First-principles data

Ta5Mn4Ni (P4/mmm, #123) (+2% isotropic strain within the (001) plane) was studied in r²SCAN+SOC, where its calculated band gap equals 0.0 eV.
Within LDA, Ir4Zn3Sn (I4/mmm, #139) is found to have a calculated band gap of 0.0 eV.
Within GW (G0W0@r²SCAN), GeC (P3m1) (at 6 GPa) is found to have a calculated band gap of 2.6 eV.
Ti3Pd5 (P4/mmm, #123) (ε = +2.4% along [100], all other strain components zero) was studied in WC, where its calculated band gap equals 0.0 eV.
C3H5N3O8 (Cmc2_1, #36) (at 4 GPa) was studied in rVV10, where its calculated band gap equals 3.3 eV.
Within HSE, ordered Mg0.8Zn0.2S (R-3m, #166) is found to have a calculated band gap of 2.9 eV.
Ge2Si7C3 (Cm, #8) was studied in optB88-vdW, where its calculated band gap equals 0.0 eV.
Co3Pd4Ni (Pmm2) (+1% uniaxial strain along [010]) was studied in HSE12s, where its calculated band gap equals 0.0 eV.
Within rVV10, C4H10 (P21/c) (at 3 GPa) is found to have a calculated band gap of 7.3 eV.
Re5Fe (Cmmm, #65) (at the lattice parameters of Mn5Fe) was studied in PBEsol+DMFT, where its calculated band gap equals 0.0 eV.
Within MS2, Ba2AuCuAs2 (P-6m2) (at 6 GPa) is found to have a calculated band gap of 0.0 eV.
YHfNO2 (I2_12_12_1, #24) (at 5 GPa) was studied in HSE, where its calculated band gap equals 3.7 eV.
Within r²SCANh, Ag15P4S16Cl3 (I-43d, #220) is found to have a calculated band gap of 2.4 eV.
Within r²SCAN+rVV10, Pt4ZrSTe9 (Cm) (on the lattice of Hf4ZrSTe9) is found to have a calculated band gap of 0.0 eV.
Within HSE, SnMgS2 (I-42d, #122) is found to have a calculated band gap of 1.2 eV.
Re2Co2Pd2GaAl (P-4m2) was studied in HSE03, where its calculated band gap equals 0.0 eV.
Within HSE, FeCo3Pd (P-1, #2) (P-1 ordering, 75% unlike pairs) is found to have a calculated band gap of 0.0 eV.
Within HSE06@PBE, SrAlGeH (P3m1, #156) (-1% isotropic strain within the (10-10) plane) is found to have a calculated band gap of 1.2 eV.
Within BEEF-vdW, La3Fe2Ge4 (C2/m) is found to have a calculated band gap of 0.0 eV.
Within HSE, ordered MnAl1.5Ga1.5 (C222, #21) (-1.2% isotropic strain within the (001) plane) is found to have a calculated band gap of 0.0 eV.
Within r²SCAN, TiNi6Al (Pmm2, #25) (at the lattice parameters of TiCu6Al) is found to have a calculated band gap of 0.0 eV.
Within PBEsol+D3, In4N3P (Cm) (+2.4% biaxial strain in the (001) plane) is found to have a calculated band gap of 0.0 eV.
Within evGW@r²SCAN, AuCl3 (P21/c) is found to have a calculated band gap of 4.4 eV.
Cs4RhO4 (C2/m) was studied in GGA-PBEsol, where its calculated band gap equals 0.3 eV.
Within HSE, RuGaCl6 (R-3) is found to have a calculated band gap of 1.6 eV.
Within LAK, TaMoB (Cmcm, #63) is found to have a calculated band gap of 0.0 eV.
Fe3In4 (C2/m, #12) was studied in PBEsol+DMFT, where its calculated band gap equals 0.0 eV.
BaLaPd2P2 (P-3m1, #164) ((0001)-plane biaxial strain: -3.6%, cell clamped out of plane) was studied in vdW-DF-cx, where its calculated band gap equals 0.0 eV.
Within GGA-PBEsol, Ca2MgNi4In3 (P-4m2) is found to have a calculated band gap of 0.0 eV.
ordered Zr0.75Ti0.25Se2 (Cmmm, #65) was studied in HSE, where its calculated band gap equals 0.5 eV.
Within r²SCAN+SOC, Rh5Zn4Al (P4/mmm) is found to have a calculated band gap of 0.0 eV.
Within PBEsol+DMFT, Fe3As (Pm-3n, #223) is found to have a calculated band gap of 0.0 eV.